Simulation summary

| Crystal | System | Method | Remark | Specific resistance added to the clean boundary's [fΩ m²] | Specific resistance [fΩ m²] | Mean electron reflection probability [%] | Landauer conductance per area [×10¹⁵ S/m²] |
|---|---|---|---|---|---|---|---|
| H solute at a symmetric Σ11 (332)/[1-10] tilt boundary in BCC Mo | interstitial, 1.07 solute atoms per nm² | PBEsol + Landauer transport | the same calculation in r2SCAN missed its lab check on pure metals' clean boundaries; may not be converged | -0.001 | 0.885 | 52.5 | 0.5928 |